KAu3Sn3 in Pmmn by TM (remark: doubtful: it includes the strain energy of another functional's geometry) → E_form -0.27 eV atom⁻¹
Cs5KH4F2 in C2/m by r²SCAN+D3(BJ)-ATM+SOC → harmonic average of the effective mass of holes over crystal directions 1.115 mₑ, formation energy referenced to the Immm phases of K₃H₂F and Cs₃H₂F 12.76 meV per atom
HfV2WO10 in P4, neutral O vacancy (next to 1 V), 28-atom cell by DD-RSH-CAM (remark: doubtful) → computed largest gap near E_F 3.938 eV
platinum(IV) selenide (PtSe₂), Al on the Pt site in a sheet, substituted fraction x = 1/12 by LDA (remark: doubtful: it includes the strain energy of another functional's geometry) → energy of substitution -1.03 eV